{"formula": "FePd7", "sg": "Fm-3m", "case": "neutral Fe-on-Pd antisite (next to 12 Pd), 32-atom cell, Fe-rich", "xc": "r²SCAN", "defect formation energy [eV]": -0.99}
{"formula": "YAlGeO5", "sg": "Pbam", "case": "Pb substituting for Al, 1 in 4", "xc": "HSE", "calculated maximum gap around the Fermi energy [eV]": 3.185, "calculated energy gap between occupied and unoccupied states [eV]": 0.000}
{"formula": "BeHgS2", "sg": "Pmn21", "case": "(010) surface, 22.9 Å film", "xc": "HSE", "calculated band-gap energy [eV]": 2.04}
{"formula": "ScAgV2O7", "sg": "C2, No. 5", "case": "Nb_V center, 1 of 6 replaced", "xc": "HSE", "cell length a [angstrom]": 7.351, "cell parameter along the b axis [angstrom]": 8.645, "lattice parameter c [angstrom]": 4.988, "average nearest-neighbor distance at the 4-coordinate dopant site [angstrom]": 1.839, "atomic volume change ΔΩ/Ω0 [%]": 1.616}
{"formula": "Sc5AsTe5", "sg": "C2/m, No. 12", "case": "neutral v_Te center (site 3 of 3), 33-atom host supercell, chemical potentials taken from the elemental phases", "xc": "DFT-LDA", "remark": "doubtful: it includes the strain energy of another functional's geometry", "defect formation energy [eV]": 3.81}
{"formula": "CuAu-ordered CuInS2", "case": "Pd_In center, 1 of 8 replaced", "xc": "SOGGA", "remark": "doubtful: the moment doesn't fit the electron count, so bands are partly filled on this k-mesh", "M_tot per cell [Bohr magnetons]": 1.164, "highest spin moment of any atom [Bohr magnetons]": 0.358}
{"formula": "(100)-oriented Cs2IrClBr5 surface", "sg": "I4mm, No. 107", "case": "3.7 Å slab", "xc": "r2SCAN+D3(BJ)-ATM", "electron affinity [eV]": 5.82}
{"formula": "(10-10)-oriented Ti3Ru2Sn3 surface", "sg": "P-62m, No. 189", "case": "6.3 Å slab", "xc": "HSE", "calculated band-gap energy [eV]": 0.00}
{"formula": "MgZrTiO5", "sg": "Cmc2_1, No. 36", "case": "N_O center (site 5 of 5), doped with 5% nitrogen", "xc": "GW (G0W0 from r2SCAN)", "calculated maximum gap around the Fermi energy [eV]": 2.536, "calculated energy gap between occupied and unoccupied states [eV]": 2.536}
{"formula": "(110)-oriented MnCo5 surface", "sg": "P4/mmm, No. 123", "case": "5.2 Å slab", "xc": "GGA-PBEsol", "surface formation energy [J/m²]": 3.08}
{"formula": "Ga5AlAsSb5", "sg": "P3m1", "case": "In substituting for Ga (site 2 of 5), 1 in 15", "xc": "GAM", "substitution energy E_sub [eV]": 0.39}
{"formula": "Hf5Fe4Zn", "sg": "P4/mmm, No. 123", "xc": "GGA-PBEsol", "bulk elastic modulus [GPa]": 170}
{"formula": "Ag2HgSnSe4", "sg": "Pmn21", "case": "Bi substituting for Ag, 1 in 8", "xc": "PET-OMat-S (machine-learned potential)", "substitution energy E_sub [eV]": 0.71}
{"formula": "Hg4Mg8TeS7Se4", "sg": "P3m1", "xc": "AM05", "remark": "doubtful: it includes the strain energy of another functional's geometry", "ΔHf [eV atom⁻¹]": -0.92}
{"formula": "MgCrGaS4", "sg": "Imma, No. 74", "case": "neutral Ga_Cr center, 28-atom host supercell, chemical potentials taken from the elemental phases", "xc": "r²SCAN", "defect formation energy [eV]": 1.01}
{"formula": "IrSiTe", "sg": "P21/c", "case": "(100) surface, 17.3 Å film", "xc": "PET-OMat-S+D3(BJ) (machine-learned potential)", "surface formation energy [J/m²]": 1.29}
{"formula": "PtPdNi6", "sg": "P4/mmm, No. 123", "case": "Co_Pd center, 1 of 4 replaced", "xc": "MACE-MPA-0 (machine-learned potential)", "substitution energy E_sub [eV]": -0.11}
{"formula": "(001)-oriented NbPtSi surface", "sg": "Pnma, No. 62", "case": "3.7 Å slab", "xc": "PET-OMat-S (machine-learned potential)", "surface formation energy [J/m²]": 2.02}
{"formula": "delafossite AgAlO2", "sg": "R-3m", "xc": "BEEF-vdW", "median photon energy hν for optical transitions [eV]": 4.770}
{"formula": "(001)-oriented TiNbSi4 surface", "sg": "C2/m, No. 12", "case": "14.3 Å slab", "xc": "HSEsol", "remark": "doubtful: it includes the strain energy of another functional's geometry", "surface formation energy [J/m²]": 1.86}
{"formula": "In3GaSe4", "sg": "Cm, No. 8", "xc": "r2SCAN+D3(BJ)", "cell length a [angstrom]": 7.926, "cell parameter along the b axis [angstrom]": 33.47, "lattice parameter c [angstrom]": 3.952}
{"formula": "POF", "sg": "P2_1, No. 4", "case": "neutral v_F center, 36-atom supercell", "xc": "DFT-LDA", "M_tot per cell [Bohr magnetons]": 1, "highest spin moment of any atom [Bohr magnetons]": 0.869}
{"formula": "LaGa6Al", "sg": "P4/mmm", "case": "Ni substituting for Al, 1 in 4", "xc": "HSE", "remark": "doubtful: it includes the strain energy of another functional's geometry", "substitution energy E_sub [eV]": -1.40}
{"formula": "(010)-oriented Mg3SeTe2 surface", "sg": "Cc, No. 9", "case": "6.7 Å slab", "xc": "r²SCAN", "electron affinity [eV]": 3.02}
{"formula": "NiSe4S2F2", "sg": "Cm, No. 8", "xc": "rev-vdW-DF2", "density ρ [g/cc]": 4.310, "avg. NN distance rNN [angstrom]": 2.085, "cell length a [angstrom]": 8.116, "cell parameter along the b axis [angstrom]": 11.56, "angle between the a and c axes of the conventional cell [°]": 106.2, "average distance from S to its 2 nearest neighbors [angstrom]": 2.240}
{"formula": "Y2PTe", "sg": "R-3m, No. 166", "xc": "HSE", "density of states within about 0.4 eV of the Fermi energy [states/eV per atom]": 0.314}
{"formula": "(11-20)-oriented RhAl3 surface", "sg": "P6_3/mmc, No. 194", "case": "10.6 Å slab", "xc": "r2SCAN+D3(BJ)", "density of states within about 0.2 eV of the Fermi energy [states/eV per atom]": 0.249}
{"formula": "(100)-oriented SrAu2Al2 surface", "sg": "I4/mmm, No. 139", "case": "8.6 Å slab", "xc": "GGA-PBEsol", "vacuum work function [eV]": 3.77}
{"formula": "(11-20)-oriented Li6NCl3 surface", "sg": "P-3m1, No. 164", "case": "7.2 Å slab", "xc": "DFT-LDA", "electron affinity [eV]": 2.16}
{"formula": "Ta3V7Ge6", "sg": "P-62m, No. 189", "case": "In_Ge center (next to 2 Ge, 2 Ta and 7 V), 1 of 12 replaced", "xc": "r2SCAN+SOC", "remark": "doubtful: it includes the strain energy of another functional's geometry", "substitution energy E_sub [eV]": 1.88}
{"formula": "BaAu2GaAl", "sg": "I-4m2, No. 119", "xc": "WC", "density of states within about 0.2 eV of the Fermi energy [states/eV per atom]": 0.548}
{"formula": "Sr3Bi2", "sg": "R-3c, No. 167", "case": "neutral v_Bi center, 30-atom supercell", "xc": "GGA-PBEsol", "remark": "doubtful: the moment doesn't fit the electron count, so bands are partly filled on this k-mesh", "calculated maximum gap around the Fermi energy [eV]": 0.222, "calculated energy gap between occupied and unoccupied states [eV]": 0.000}